{"formula": "amorphous HfO2 MIM capacitor with Ru(0001) electrodes", "case": "O atom (bonded to 4 Hf at 2.11 to 2.27 Å; 3.3 Å into the amorphous HfO2 from the electrode's outer plane) in a stack", "xc": "r2SCAN ΔSCF", "remark": "atoms' shifts narrowly missed their lab check; one small model of the interface; the stack has a lower, rebuilt form; the shift's zero is unsure by a few tenths of an eV", "core-level O 1s binding-energy shift (relative to the mean line 3 to 5.5 Å from the metal in the amorphous HfO2) [eV]": 0.12}
{"formula": "reaction Al(Me-amd)* → Al* + Me-amd* on Al/Co-terminated CoAl(110)", "case": "Me-amd: N,N'-dimethylacetamidinate", "xc": "harmonic transition-state theory on optB88-vdW//rev-vdW-DF2", "remark": "the same calculation in rev-vdW-DF2 missed its lab check on barriers; a much lower path may exist; DFT didn't follow the whole path", "log10 of the forward rate constant in s⁻¹ (200 °C)": -4.6, "log10 of the forward rate constant in s⁻¹ (300 °C)": -2.0, "log10 of the forward rate constant in s⁻¹ (400 °C)": -0.2, "log10 of the backward rate constant in s⁻¹ (300 °C, per site at unit coverages)": 6.2}
{"formula": "bare α-Al2O3(0001)", "case": "ordered monolayer of the carboxylic acid C13H23F3O2 (R-COOH → RCOO* + H*, R = 12,12,12-trifluorododecyl, H* on a surface anion)", "xc": "r2SCAN+rVV10 on rev-vdW-DF2 geometries", "remark": "this kind of calculation missed its lab check; at one density or more, includes a rearrangement of the surface; at one density or more, a surface atom has sunk, which raises the work function, and another form may be as low", "packing density with the lowest energy per molecule (out of 2.56, 3.41 and 3.83) [molecules/nm²]": 3.83}
{"formula": "a-SiO2 (4.1 OH/nm²)", "case": "reaction [C5H7O2]* + MoO2Cl2 → Cl* + [C5H7O2]MoO2Cl* at a full inhibitor layer of acetylacetone (enol) (bound by Hacac → C5H7O2* + H*; 0.7 per nm²), surface cell area 1.45 nm²", "xc": "r2SCAN+rVV10", "remark": "one patch of a glass that a learned potential made; the slab has a lower form", "reacting Mo-O distance at the transition state [Å]": 1.96, "reacting Cl-Si distance at the transition state [Å]": 2.29, "reacting Mo-Cl distance at the transition state [Å]": 3.36, "reacting O-Si distance at the transition state [Å]": 2.60}
{"formula": "GaN (gallium nitride)", "case": "Fe dopant on a Ga site adjacent to a N vacancy, charge 0, spin 2, about Cs symmetry, nucleus: Ga with 4 N at 1.95 Å, 3.22 Å from the atom with the most spin", "xc": "HSE06", "remark": "the isotropic part lacks core polarization", "principal ⁶⁹Ga hyperfine value (smallest in size) [MHz]": 9.39, "principal ⁶⁹Ga hyperfine value (middle in size) [MHz]": 9.99, "principal ⁶⁹Ga hyperfine value (largest in size) [MHz]": 12.6}
{"formula": "gaseous CoF(NH2)", "case": "name: amidofluorocobalt", "xc": "B2GP-PLYP-D3(BJ)//ωB97X-D3(BJ)", "remark": "not checked against measurements; a ground state's spin is unsure", "adiabatic ionization energy [eV]": 9.30}
{"formula": "thermal ALD of rhodium films on Rh(111) from RhF6, with B2H6 as the second reactant", "case": "doses: 10 Pa for 2 s then 100 Pa for 10 s, with 5 s purges", "xc": "a mean-field microkinetic model on optB88-vdW//rev-vdW-DF2 (worse than guessing on published processes)", "remark": "this model missed its lab check; saturation is unsure, as dense layers rebuild the surface; self-limited growth, with solid RhB favoured", "net Rh growth per cycle (100 °C) [atoms/nm²]": 3.9}
{"formula": "an extra Cu atom in amorphous Na2Si2O5", "case": "charge +2, mean over cells' lowest sites", "xc": "r2SCAN", "remark": "this method missed its lab check; a learned potential made the glass", "distance from Cu to its nearest atom [Å]": 1.90}
{"formula": "gas-phase dissociation Mg(iPr-amd)2⁺ → Mg(iPr-amd)⁺ + iPr-amd", "case": "iPr-amd: N,N'-diisopropylacetamidinato", "xc": "ωB97M-V//ωB97X-D3(BJ)", "remark": "not checked against measurements", "dissociation energy at 0 K [eV]": 3.42}
{"formula": "polar orthorhombic (Pca21) ZrO2 with Ti on 6.25% of the cation sites", "case": "(001) film at -2% biaxial strain, one quasi-random Zr30Ti2O64 cell", "xc": "r2SCAN+rVV10", "volume per cation site [Å³]": 32.69, "mean polar displacement of the anions from their fluorite sites [Å]": 0.305, "mean in-plane stress (positive if tensile) [GPa]": -9.4}
{"formula": "intermediate of the gas-phase abstraction Ta(CH3)3Cl2 + SiH3 → Ta(CH3)3Cl + SiH3Cl", "case": "doublet, with both the old and the new bonds", "xc": "r2SCAN-D4//ωB97X-D3(BJ)", "remark": "not checked against measurements; strong spin-orbit coupling is left out", "enthalpy at 298 K relative to the separated reactants [kJ/mol]": -16.8}
{"formula": "non-crystalline InGaZnO4", "case": "In atom (neighbours O at 2.04, 2.09, 2.09 and 2.60 Å; nearest metal Ga at 3.20 Å; 1.72 Å from the defect) at an O vacancy (charge +1; the missing O was bonded to 2 In and 1 Ga; nearest metals In at 1.7 Å, Ga at 1.9 Å, In at 2.3 Å, Ga at 3.7 Å and Ga at 3.7 Å)", "xc": "r2SCAN", "remark": "a learned potential made the glass; this form is never the stable one in HSE06", "net s spin on the atom (in its PAW sphere) [electrons]": 0.034, "net p spin on the atom (in its PAW sphere) [electrons]": 0.053, "net d spin on the atom (in its PAW sphere) [electrons]": 0.012}
{"formula": "orthorhombic intermetallic BaIn2", "sg": "Imma", "case": "r2SCAN-optimized geometry with lattice parameters a < b < c", "xc": "HSE06", "ballistic conductance per area (across the (001) plane) [×10¹⁵ S/m²]": 0.0983, "ballistic conductance per area (across the (100) plane) [×10¹⁵ S/m²]": 0.135, "ballistic conductance per area (across the (010) plane) [×10¹⁵ S/m²]": 0.0879, "ballistic conductance per area (across the (110) plane) [×10¹⁵ S/m²]": 0.128, "ballistic conductance per area (across the (101) plane) [×10¹⁵ S/m²]": 0.132, "ballistic conductance per area (across the (011) plane) [×10¹⁵ S/m²]": 0.0990}
{"formula": "bare (110) face of tungsten", "case": "inhibitor layer of (diethylamino)trimethylsilane (bound by SiMe3(NEt2) → SiC7H18N* + ½ H2), surface cell area 1.48 nm²", "xc": "RPBE//r2SCAN+rVV10", "remark": "r2SCAN+rVV10 missed its lab check on layers' densities and losses; its electronic state is in doubt", "reaction energy per added molecule (from 2 to 2.7 per nm²) [eV]": 1.59}
{"formula": "hexagonal ZrB2 (zirconium boride)", "sg": "P6/mmm", "case": "neutral Zr vacancy, Δμi ≤ 0 and vacancy E_f ≥ 0 as the only bounds on the rich limits, no limits from other compounds", "xc": "RPBE on r2SCAN geometries", "remark": "not checked against measurements; may not be converged with the cell's size", "formation energy (Zr-rich) [eV]": 5.01, "formation energy (B-rich) [eV]": 2.02}
{"formula": "cubic La3TlC (lanthanum thallium carbide)", "sg": "Pm-3m", "case": "after r2SCAN structural relaxation", "xc": "HSE06 + Boltzmann transport with a constant mean free path", "remark": "the same calculation in r2SCAN missed its lab check", "ordinary weak-field Hall coefficient at 295 K (negative if electron-like) [×10⁻¹⁰ m³/C]": 7.18}
{"formula": "interstitial O in amorphous In-Ga-Zn-O with an In:Ga:Zn atomic ratio of 3:2:1", "case": "at a site where it rests at charge 0 as a peroxide ion, with O bonded to In at 2.11 Å, In at 2.34 Å, In at 2.56 Å, and O bonded to In at 2.17 Å, In at 2.26 Å, In at 2.31 Å", "xc": "r2SCAN", "remark": "a learned potential made the glass; not checked against measurements, and a related check on crystals missed; one site in one model; includes a lasting rearrangement of the glass", "transition level above valence band (0/-2) [eV]": 0.61}
{"formula": "non-crystalline silicon oxycarbide containing 9 atom % C but no H (simulation cell Si42C10O64)", "case": "reaction Si-C + HF → Si-F + H-C of one molecule with one Si-C bond, at a representative 1.89 Å Si–C bond, with the attacked Si coordinated by 2 O and 2 C, and the leaving C by 4 Si at 82°, 112° and 120° to that bond", "xc": "r2SCAN on r2SCAN+rVV10 geometries", "remark": "the same calculation in r2SCAN+rVV10 missed its lab check on reaction energies; the glass is a bond-switching model", "reaction energy (from the free gas and the empty glass, negative if favourable) [eV]": -0.25}
{"formula": "gaseous Fe(C4H6)⁻", "case": "quartet, anion of: (butadiene)iron", "xc": "ωB97M-V//ωB97X-D3(BJ)", "remark": "a ground state's spin is unsure; spin-contaminated", "electronic energy of the sextet relative to the quartet [eV]": 0.17}
{"formula": "AlAs (aluminum arsenide)", "case": "Li dopant on an Al site, q = -2, without phonon-carrier scattering", "xc": "PBEsol (partly with r2SCAN force constants) + T-matrix and Boltzmann transport", "remark": "the same calculation in r2SCAN missed its lab check on dopants that give free carriers; the defect's scattering is probably a little low; the change in the bonds probably reaches beyond the atoms calculated", "threshold defect concentration (lowering the lattice thermal conductivity at 300 K by 10%) [cm⁻³]": 5.3e+18, "threshold defect concentration (lowering the lattice thermal conductivity at 300 K by 50%) [cm⁻³]": 7.2e+19}
{"formula": "monoclinic HfO2", "case": "interstitial Mo atom, μ_tot(q = +3) = 1 μB, μ_tot(q = +2) = 2 μB, q = +2 in a metastable atomic configuration", "xc": "HISS + one-dimensional multiphonon theory with HSE06 coupling", "remark": "a lower electronic state was found; other routes probably dominate; such values missed their lab check badly, and real capture can be far faster", "direct multiphonon capture cross-section at 300 K (electron capture at charge +3) [cm²]": 6.7e-19}
{"formula": "an isolated pair of neutral B and Ir atoms", "case": "lowest electronic state found, relative to the separate atoms", "xc": "scalar-relativistic LDA", "remark": "not checked against measurements", "interaction energy (0.2 Å apart) [eV]": 6115.5, "interaction energy (0.25 Å apart) [eV]": 3739.5, "interaction energy (0.3 Å apart) [eV]": 2446.2, "interaction energy (0.35 Å apart) [eV]": 1656.8, "interaction energy (0.4 Å apart) [eV]": 1149.4, "interaction energy (0.45 Å apart) [eV]": 817.0}
{"formula": "strontium–cadmium neutral-atom pair in isolation", "case": "vs. Ecm, classical scattering on the repulsive part of V(r), lowest state found", "xc": "scalar-relativistic PBE0", "remark": "not checked against measurements", "momentum-transfer cross section (at 100 eV) [Å²]": 5.05, "momentum-transfer cross section (at 300 eV) [Å²]": 3.15, "momentum-transfer cross section (at 1000 eV) [Å²]": 1.79, "momentum-transfer cross section (at 3000 eV) [Å²]": 0.940}
{"formula": "gas-phase dissociation Ta(NtBu)F3 → TaF3 + NtBu", "xc": "PBE0-D3(BJ)//ωB97X-D3(BJ)", "remark": "not checked against measurements", "bond dissociation energy at 0 K [eV]": 5.87}